Computed values

BaBe(PO4)F in Cc by r²SCAN (remark: signs depend on the cell's orientation) -> piezo coefficient d11 4.0 pC/N, piezo coefficient d12 2.1 pC/N, piezo coefficient d13 -0.4 pC/N, piezo coefficient d15 -1.0 pC/N, piezo coefficient d24 1.2 pC/N, piezo coefficient d26 5.4 pC/N
D022 HfGa3 in I4/mmm by r²SCAN (remark: without LO-TO splitting) -> highest-frequency Γ mode without LO–TO splitting 225 cm⁻¹
tetragonal ZnInAlS₄ in I4̄, No. 82 by r²SCAN -> refractive index for light polarized perpendicular to the c axis 2.263, index of refraction for c-polarized light 2.250
orthorhombic IrGeP in Pmn2₁, No. 31 by r²SCAN -> dNN(Ir–P) 2.35 Å, dNN(Ge–P) 2.38 Å
orthorhombic Rb₂PtAs₂ in Cmcm, No. 63, at T = 300 K by r2SCAN+rVV10 -> median mean free path (MFP) of heat-conducting phonons 11 nm, v_median of heat-carrying phonons 1.4 km s⁻¹, median lifetime of the phonons responsible for heat conduction 7.3 ps
SrGaPO in P63mc, at 600 K by r²SCAN -> lattice contribution to the thermal conductivity 4.9 W/(m·K), κ_lat without phonon-isotope scattering 5.0 W/(m·K), lattice thermal conductivity at a grain size of 100 nm 3.5 W/(m·K), lattice heat diffusivity 2.4 mm²/s, volumetric heat capacity at constant volume 2.04 MJ/(m³ K), heat-capacity-weighted mean anharmonic linewidth relative to frequency (%) 2.3
rhombohedral NaHoSe₂ in R3̄m, No. 166 by r2SCAN+rVV10 -> average frequency weighted by the Na partial VDOS 150 cm⁻¹, average frequency weighted by the Ho partial VDOS 104 cm⁻¹, average frequency weighted by the Se partial VDOS 139 cm⁻¹
Pb2HgO2I2 in C2/m, at 300 K by r2SCAN+rVV10 -> size of cubic forces relative to harmonic forces in per cent for classical thermal motion 20, % of heat-carrying phonon scattering from 4ph processes 14, Wigner coherence term as a percentage of total κL 7
orthorhombic SrAg₂SnSe₄ in I222, No. 23 by r2SCAN+rVV10 -> average frequency weighted by the Ag partial VDOS 77 cm⁻¹, average frequency weighted by the Sr partial VDOS 79 cm⁻¹, average frequency weighted by the Sn partial VDOS 145 cm⁻¹, average frequency weighted by the Se partial VDOS 130 cm⁻¹
tetragonal scheelite BiVO4 in I41/a by r²SCAN -> strongest IR peak position 704 cm⁻¹, integrated intensity of the strongest infrared absorption band 5227 km/mol, ΣI_IR 9473 km/mol, maximum polar LO phonon wavenumber 887 cm⁻¹
BiScO3 in C2/m by r²SCAN (remark: has imaginary modes) -> electronic part of the relative permittivity (εel) 5.21, RI 2.28, n_max − n_min 0.073, below-bandgap Fresnel reflectance 0.153, electronic contribution to the polarizability 9.97 Å³ per formula unit, maximum polar LO phonon wavenumber 632 cm⁻¹
monoclinic TiNb₂O₇ in Cm, No. 8, conduction electrons by r2SCAN + SOC -> Seebeck coefficient at 900 K and a carrier concentration of 1e+18 cm⁻³ -660 uV/K, Seebeck coefficient at 900 K and a carrier concentration of 1e+19 cm⁻³ -462 uV/K, Seebeck coefficient at 900 K and a carrier concentration of 1e+20 cm⁻³ -265 uV/K, Seebeck coefficient at 900 K and a carrier concentration of 1e+21 cm⁻³ -94 uV/K
Na4Ga3Ge3O12I in P-43n by r²SCAN (remark: signs depend on the cell's orientation) -> piezoelectric stress constant (e14) 0.23 C m⁻²
rhombohedral Bi₂Te₃ in R3m, No. 160, conduction electrons by r2SCAN + SOC (remark: The undoped crystal's own electrons and holes change the coefficient by 10 μV/K or more up to 10¹⁸ per cm³ at 300 K, up to 10¹⁹ at 600 K and up to 10²⁰ at 900 K, and the second set's often at heavier doping and lower temperature too. Those values hang on the gap, and on giving electrons and holes the same relaxation time. r2SCAN usually makes a gap too narrow. HSE06 gives these bands a gap of 0.25 eV) -> Seebeck coefficient at 600 K and a carrier concentration of 1e+18 cm⁻³ -94 uV/K, Seebeck coefficient at 600 K and a carrier concentration of 1e+19 cm⁻³ -172 uV/K, Seebeck coefficient at 600 K and a carrier concentration of 1e+20 cm⁻³ -117 uV/K
hexagonal Rb₂GeSi₃O₉ in P6₃/m, No. 176 by r²SCAN -> αe 2.32, Eb (electron polaron) 150 meV, polaron-renormalized electron effective mass 0.71 m_0, hole Fröhlich coupling constant 6.14, average longitudinal optical (LO) phonon energy 63 meV
rhombohedral Ag₃TiF₇ in R3m, No. 160 by r²SCAN -> powder d_eff 1.50 pm/V, maximum second-order NLO coefficient d for co-polarized fundamental and SH waves 2.68 pm/V, Miller's ratio 0.102 pm/V